Computed values

With r²SCAN-L, we obtain for La4Ir4NiPd [C2/m] (remark: doubtful: it includes the strain energy of another functional's geometry) a mixing energy relative to La2Ir2Ni and La2Ir2Pd in the Immm structure of -0.004 meV per atom.